Rh6MnCr5 in Cmmm, #65 by r2SCAN meta-GGA → atomic volume 13.6 Å³/atom
Mn3Cs2Cl8 in C2/m, #12 by r2SCAN+U+rVV10 → atomic volume 30.1 Å³/atom
Ac2MgGeO6 in P4/mmm by r2SCAN meta-GGA → atomic volume 12.3 Å³/atom
ScRb4SbCl12 in P4/mmm, #123 by r2SCAN+rVV10 → atomic volume 27.8 Å³/atom